First-principles data

Within DFT-HSE06, S on O's site in HfZrO4 (P21) (an ordered alloy, on the 2a site with 2 Zr + 1 Hf + 1 O neighbours at a mean 2.21 Å, with the pure elements as reservoirs) (remark: not checked against measurements) is found to have an energy of defect formation with the Fermi level at the gap centre of 4.96 eV, a most stable charge state with the Fermi level at midgap of 0.00 e, a defect formation energy of the +4 charge state for EF at the valence band edge of -1.77 eV, a defect formation energy of the +2 charge state for EF at the valence band edge of 1.05 eV, a defect formation energy of the 0 charge state for EF at the valence band edge of 4.96 eV and a defect formation energy of the -1 charge state for EF at the valence band edge of 10.32 eV. An interstitial argon atom in romarchite (SnO) (with the pure elements as reservoirs) was studied in DFT-HSE06 (remark: an unsure finite-size correction; a lower state may be missing; not checked against measurements), where its energy of defect formation with the Fermi level at the gap centre equals 4.94 eV, its most stable charge state with the Fermi level at midgap equals 0.00 e and its defect formation energy of the 0 charge state for EF at the valence band edge equals 4.94 eV.